1. La2TeI4 [C2/m]: r2SCAN+rVV10 density 5.78 g/cm3, atomization energy per atom 4.17 eV atom⁻¹